First-principles data

amorphous In-Ga oxide (In:Ga = 3:1), In atom (bonded to 5 O; 2.85 Å from the defect) at an O vacancy with one H 2.6 Å away (charge -1; as H on metal; the missing O was bonded to 3 In; the metals nearest to the vacant site are In at 1.6 Å, In at 2.2 Å, In at 2.5 Å, In at 2.8 Å and Ga at 3.0 Å); DFT-r2SCAN (remark: not checked against measurements; a learned potential made the glass; it may ionize in a larger cell; metals trap two of the electrons, and in HSE06 such forms are almost never as stable as charge +1; without the cell's charged background, about 0.2 eV higher per unit of positive charge; with the core hole its sign may differ); initial-state In 1s core-level binding energy shift relative to the In average in the defect-free film: 0.17 eV; In 1s binding energy shift without final-state effects, relative to the same atom in the absence of the defect: 0.25 eV
a-InZnO (In:Zn = 1:2), In atom (bonded to 6 O; 2.18 Å from the defect) at an O vacancy holding one H (charge +1; as H on metal; the missing O was bonded to 2 In and 2 Zn; nearest metals Zn at 1.9 Å, In at 2.1 Å, In at 2.2 Å, Zn at 2.7 Å and Zn at 3.4 Å); DFT-r2SCAN (remark: not checked against measurements; a learned potential made the glass; includes a lasting rearrangement of the glass; without the cell's charged background, about 0.2 eV higher per unit of positive charge; with the core hole its sign may differ); initial-state In 1s core-level binding energy shift relative to the In average in the defect-free film: 0.31 eV; In 1s binding energy shift without final-state effects, relative to the same atom in the absence of the defect: 0.10 eV
a-InZnO (In:Zn = 1:1), In atom (bonded to 6 O; 3.45 Å from the defect) at an O vacancy (charge +2; the missing O was bonded to 3 In and 1 Zn; nearest metals Zn at 1.8 Å, In at 2.5 Å, In at 2.7 Å, In at 2.7 Å and Zn at 3.0 Å); DFT-r2SCAN (remark: not checked against measurements; a learned potential made the glass; includes a lasting rearrangement of the glass; without the cell's charged background, about 0.2 eV higher per unit of positive charge; with the core hole its sign may differ); initial-state In 1s core-level binding energy shift relative to the In average in the defect-free film: 0.25 eV; In 1s binding energy shift without final-state effects, relative to the same atom in the absence of the defect: 0.12 eV
amorphous In-Zn oxide (In:Zn = 2:1), In atom (neighbours O at 2.01, 2.07, 2.12, 2.17 and 2.40 Å; nearest metal In at 2.93 Å; 2.29 Å from the defect) at an O vacancy (charge +2; the missing O was bonded to 3 In; nearest metals In at 2.3 Å, In at 2.3 Å, In at 2.4 Å, Zn at 3.1 Å and In at 3.6 Å); DFT-r2SCAN (remark: not checked against measurements; a learned potential made the glass; without the cell's charged background, about 0.2 eV higher per unit of positive charge; with the core hole its sign may differ); initial-state In 1s core-level binding energy shift relative to the In average in the defect-free film: 0.21 eV; In 1s binding energy shift without final-state effects, relative to the same atom in the absence of the defect: 0.73 eV
a-InGaO (In:Ga = 1:2), In atom (bonded to 5 O; 2.89 Å from the defect) at an O vacancy (charge 0; the missing O was bonded to 2 In and 1 Ga; nearest metals Ga at 1.6 Å, In at 1.7 Å, In at 2.7 Å, In at 2.9 Å and Ga at 3.4 Å); DFT-r2SCAN (remark: not checked against measurements; a learned potential made the glass; with the core hole its sign may differ); initial-state In 1s core-level binding energy shift relative to the In average in the defect-free film: 0.37 eV; In 1s binding energy shift without final-state effects, relative to the same atom in the absence of the defect: 0.22 eV
a-InZnO (In:Zn = 5:1), In atom (bonded to 6 O; 3.91 Å from the defect) at an O vacancy holding one H (charge -1; as H on metal; the missing O was bonded to 3 In; nearest metals In at 1.8 Å, In at 2.1 Å, In at 2.4 Å, In at 3.4 Å and In at 3.6 Å); DFT-r2SCAN (remark: not checked against measurements; a learned potential made the glass; it may ionize in a larger cell; metals trap two of the electrons, and in HSE06 such forms are almost never as stable as charge +1; without the cell's charged background, about 0.2 eV higher per unit of positive charge; with the core hole its sign may differ); initial-state In 1s core-level binding energy shift relative to the In average in the defect-free film: -0.39 eV; In 1s binding energy shift without final-state effects, relative to the same atom in the absence of the defect: -0.28 eV
non-crystalline In–Ga–Zn oxide with [In]:[Ga]:[Zn] = 2:3:1, In atom (bonded to 6 O; to 5 O without the defect; 2.80 Å from the defect) at interstitial H (charge -1; as a hydroxyl; nearest metals Ga at 2.3 Å, In at 2.8 Å, In at 2.8 Å, In at 2.9 Å and Ga at 2.9 Å); DFT-r2SCAN (remark: not checked against measurements; a learned potential made the glass; metals trap two of the electrons, and in HSE06 such forms are almost never as stable as charge +1; includes a lasting rearrangement of the glass; without the cell's charged background, about 0.2 eV higher per unit of positive charge; with the core hole its sign may differ); initial-state In 1s core-level binding energy shift relative to the In average in the defect-free film: 0.22 eV; In 1s binding energy shift without final-state effects, relative to the same atom in the absence of the defect: 0.12 eV
non-crystalline In–Ga–Zn oxide with [In]:[Ga]:[Zn] = 1:1:4, In atom (with a share of the trapped electrons; neighbours O at 2.08, 2.15, 2.24, 2.41 and 2.48 Å; nearest metal Ga at 2.58 Å; 1.77 Å from the defect) at an O vacancy with one H 4.2 Å away (charge -1; as H on metal; the missing O was bonded to 1 In and 3 Zn; the metals nearest to the vacant site are Ga at 1.5 Å, In at 1.8 Å, Zn at 2.5 Å, Zn at 2.6 Å and Zn at 3.3 Å); DFT-r2SCAN (remark: not checked against measurements; a learned potential made the glass; metals trap two of the electrons, and in HSE06 such forms are almost never as stable as charge +1; without the cell's charged background, about 0.2 eV higher per unit of positive charge; with the core hole its sign may differ); initial-state In 1s core-level binding energy shift relative to the In average in the defect-free film: -0.22 eV; In 1s binding energy shift without final-state effects, relative to the same atom in the absence of the defect: -0.03 eV
amorphous In-Ga oxide (In:Ga = 1:5), In atom (bonded to 6 O; 2.88 Å from the defect) at an O vacancy (charge +2; the missing O was bonded to 2 In and 2 Ga; nearest metals Ga at 1.7 Å, Ga at 2.2 Å, In at 2.5 Å, In at 2.9 Å and Ga at 3.1 Å); DFT-r2SCAN (remark: not checked against measurements; a learned potential made the glass; includes a lasting rearrangement of the glass; without the cell's charged background, about 0.2 eV higher per unit of positive charge; with the core hole its sign may differ); initial-state In 1s core-level binding energy shift relative to the In average in the defect-free film: -0.04 eV; In 1s binding energy shift without final-state effects, relative to the same atom in the absence of the defect: -0.30 eV
amorphous In-Ga-Zn oxide (In:Ga:Zn = 4:1:1), In atom (bonded to 5 O; 3.93 Å from the defect) at an O vacancy (charge +2; the missing O was bonded to 4 In; nearest metals In at 2.0 Å, In at 2.6 Å, In at 2.6 Å, In at 2.7 Å and In at 3.6 Å); DFT-r2SCAN (remark: not checked against measurements; a learned potential made the glass; includes a lasting rearrangement of the glass; without the cell's charged background, about 0.2 eV higher per unit of positive charge; with the core hole its sign may differ); initial-state In 1s core-level binding energy shift relative to the In average in the defect-free film: 0.49 eV; In 1s binding energy shift without final-state effects, relative to the same atom in the absence of the defect: 0.10 eV
amorphous In-Ga-Zn oxide (In:Ga:Zn = 5:1:6), In atom (bonded to 6 O; 2.90 Å from the defect) at interstitial H (charge +1; as a hydroxyl; nearest metals Ga at 2.6 Å, In at 2.7 Å, In at 2.8 Å, In at 2.9 Å and Zn at 3.3 Å); DFT-r2SCAN (remark: not checked against measurements; a learned potential made the glass; without the cell's charged background, about 0.2 eV higher per unit of positive charge; with the core hole its sign may differ); initial-state In 1s core-level binding energy shift relative to the In average in the defect-free film: 0.25 eV; In 1s binding energy shift without final-state effects, relative to the same atom in the absence of the defect: 0.35 eV
amorphous In-Ga-Zn oxide (In:Ga:Zn = 2:1:3), In atom (bonded to 6 O; 3.33 Å from the defect) at interstitial H (charge -1; as H on metal; nearest metals In at 1.8 Å, Ga at 1.9 Å, Zn at 2.5 Å, Zn at 3.2 Å and In at 3.3 Å); DFT-r2SCAN (remark: not checked against measurements; a learned potential made the glass; usually not the lowest form at this charge; includes a lasting rearrangement of the glass; without the cell's charged background, about 0.2 eV higher per unit of positive charge; with the core hole its sign may differ); initial-state In 1s core-level binding energy shift relative to the In average in the defect-free film: 0.03 eV; In 1s binding energy shift without final-state effects, relative to the same atom in the absence of the defect: 0.08 eV